Calculations on Ti at the Σ9 (114)[1-10] symmetric tilt grain boundary in bcc Mo (substituting for Mo, 1.19 solute atoms per nm²) with r2SCAN + Landauer transport (remark: this method missed its lab check on pure metals' clean boundaries; may not be converged) yield a specific resistance added to the clean boundary's of -0.015 fΩ m², a specific resistance of 0.876 fΩ m², a mean electron reflection probability of 51.8 % and a Landauer conductance per area of 0.5918 ×10¹⁵ S/m².
Calculations on interstitial O at the asymmetric 53° grain boundary (12 -10 -2 3)/(-4 -6 10 13) in hcp Ru (site ranked 2 of 161 from the most stable by a learned potential, 0.77 solute atoms per nm²) with LAK + Landauer transport (remark: the same calculation in r2SCAN missed its lab check on pure metals' clean boundaries) yield a specific resistance added to the clean boundary's of 0.017 fΩ m², a specific resistance of 0.813 fΩ m², a mean electron reflection probability (incident from the (12 -10 -2 3) grain) of 52.8 %, a mean electron reflection probability (incident from the (-4 -6 10 13) grain) of 59.9 % and a Landauer conductance per area of 0.6933 ×10¹⁵ S/m².